DFT results

Within r²SCAN + spin-orbit coupling, monoclinic RbZrS2F in P21/m, No. 11 is found to have a valence spin splitting of 0.00 meV, a valence spin splitting coefficient α of 0.00 eV Å, a conduction spin splitting of 0.00 meV and a conduction spin splitting coefficient α of 0.00 eV Å.

orthorhombic Rb2CdBr3Cl in Immm, No. 71 was studied in r²SCAN + spin-orbit coupling, where its valence spin splitting equals 0.00 meV, its valence spin splitting coefficient α equals 0.00 eV Å, its conduction spin splitting equals 0.00 meV and its conduction spin splitting coefficient α equals 0.00 eV Å.

orthorhombic BaNb2O6 (barium metaniobate) in C2221, No. 20 was studied in r²SCAN + spin-orbit coupling, where its valence spin splitting equals 0.00 meV and its conduction spin splitting equals 1 meV.

Within r²SCAN + spin-orbit coupling, monoclinic Na2YRhO4 in P2/m, No. 10 is found to have a valence spin splitting of 0.00 meV, a valence spin splitting coefficient α of 0.00 eV Å, a conduction spin splitting of 0.00 meV and a conduction spin splitting coefficient α of 0.00 eV Å.

Within r²SCAN + spin-orbit coupling, monoclinic MgSi16O32 in P2/m, No. 10 is found to have a valence spin splitting of 0.00 meV, a valence spin splitting coefficient α of 0.00 eV Å, a conduction spin splitting of 0.00 meV and a conduction spin splitting coefficient α of 0.00 eV Å.

Within r²SCAN + spin-orbit coupling, triclinic RbSb2(PO4)(SO4)2 in P-1, No. 2 is found to have a valence spin splitting of 0.00 meV, a valence spin splitting coefficient α of 0.00 eV Å, a conduction spin splitting of 0.00 meV and a conduction spin splitting coefficient α of 0.00 eV Å.

Within r²SCAN + spin-orbit coupling, CaTe in Pm-3m is found to have a valence spin splitting of 0.00 meV, a valence spin splitting coefficient α of 0.00 eV Å, a conduction spin splitting of 0.00 meV and a conduction spin splitting coefficient α of 0.00 eV Å.

Within r²SCAN + spin-orbit coupling, monoclinic Cs3Hf2P5S18 in Cc, No. 9 is found to have a valence spin splitting of 0.00 meV and a conduction spin splitting of 0.00 meV.

CsBe2Cl5 in C2 was studied in r²SCAN + spin-orbit coupling, where its valence spin splitting equals 22 meV, its valence spin splitting coefficient α equals 0.18 eV Å and its conduction spin splitting equals 0.00 meV.

Ag2HgSnTe2S2 in C2 was studied in r²SCAN + spin-orbit coupling, where its valence spin splitting equals 47 meV, its conduction spin splitting equals 39 meV and its conduction spin splitting coefficient α equals 1.7 eV Å.

Within r²SCAN + spin-orbit coupling, monoclinic TlHgPS4 in P21/m, No. 11 is found to have a valence spin splitting of 0.00 meV, a valence spin splitting coefficient α of 0.00 eV Å, a conduction spin splitting of 0.00 meV and a conduction spin splitting coefficient α of 0.00 eV Å.

Within r²SCAN + spin-orbit coupling, triclinic C12H20N6O2 in P-1, No. 2 is found to have a valence spin splitting of 0.00 meV, a valence spin splitting coefficient α of 0.00 eV Å, a conduction spin splitting of 0.00 meV and a conduction spin splitting coefficient α of 0.00 eV Å.